Simulation summary

amorphous InGaZnO4, Ga atom (bonded to 4 O; 2.99 Å from the defect) at an O vacancy holding one H (charge +1; as H on metal; the missing O was bonded to 3 In and 1 Zn; nearest metals Zn at 2.1 Å, In at 2.1 Å, In at 2.6 Å, In at 2.8 Å and Ga at 3.0 Å) by r²SCAN (remark: not checked against measurements; a learned potential made the glass; the structure isn't a minimum in HSE06; without the cell's charged background, about 0.2 eV higher per unit of positive charge; with the core hole its sign may differ) → Ga 1s XPS binding energy shift (initial-state approximation) referenced to the mean of all Ga sites in the defect-free film 0.01 eV, initial-state chemical shift of the Ga 1s XPS binding energy from the same atom's defect-free value 0.04 eV